{"compound": "Ag1 O1 S1 Y1", "space_group": "R-3m", "method": "AM05", "cell volume per atom [Å^3/atom]": 17}
{"compound": "Hg1 S2 Se1 Zn2", "space_group": "Cm", "method": "HSE06", "cell volume per atom [Å^3/atom]": 23}
{"compound": "Ag1 As1 Cu2 Te4", "space_group": "I-42m", "method": "PBEsol", "softest optical mode frequency at q = 0 (negative if unstable) [cm-1]": 37.09}
{"compound": "Ca1 Ga1 Nb1 Os1", "space_group": "F-43m", "method": "PBEsol", "remark": "without LO-TO splitting", "highest optical phonon frequency at Γ [cm-1]": 281}
{"compound": "Ge1 Ni2 O6", "space_group": "C2/m", "system": "using the Pd2GeO6 cell parameters", "method": "HSE06", "calculated min. direct gap [eV]": 2.159}
{"compound": "Au8 Fe1 Mn1 Sc2", "space_group": "I4/mmm", "method": "PET-OMat-S (machine-learned potential)", "cell volume per atom [Å^3/atom]": 18}
{"compound": "1T-HfS2", "system": "+0.75% biaxial strain parallel to (0001)", "method": "QSGW", "calculated E_gap [eV]": 2.3, "lab value": "unstrained HfS2 (P-3m1): band gap = 2.0 eV (indirect)"}
{"compound": "In4 Ir1 Ni1", "space_group": "P4/mmm", "method": "AM05", "cell volume per atom [Å^3/atom]": 20}
{"compound": "ZnAlBSe4", "space_group": "I-4", "method": "PBEsol", "c13 [GPa]": 47.99, "c33 [GPa]": 76.89, "c44 [GPa]": 43.37, "ν (Hill average)": 0.279, "longitudinal sound speed in the polycrystalline material [km/s]": 4.437, "aggregate shear-wave velocity V_S [km/s]": 2.456}
{"compound": "Ag4 In1 Sb4 Sn3", "space_group": "Pm", "method": "PBEsol", "remark": "doubtful: the k-mesh, or the interpolation on it, may be too coarse", "lattice constant a [Å]": 6.937, "cell parameter along the b axis [Å]": 5.699, "c-axis length [Å]": 7.014}
{"compound": "Au1 Ge1 Zn2", "space_group": "P63/mmc", "method": "PBEsol", "calculated E_gap [eV]": 0.0}
{"compound": "Au6 Fr2 S1 Se3", "space_group": "Cm", "method": "PET-MAD-S 1.6+D3(BJ) (machine-learned potential)", "remark": "doubtful: it relaxed to a cell whose proportions differ from the given one's by over 8%", "G_VRH [GPa]": 8.50, "Young's modulus E in the Hill approximation [GPa]": 21.81, "ω_max(Γ) of the simulation cell [cm-1]": 320.2, "ν (Hill average)": 0.283, "longitudinal sound speed in the polycrystalline material [km/s]": 1.785, "aggregate shear-wave velocity V_S [km/s]": 0.982}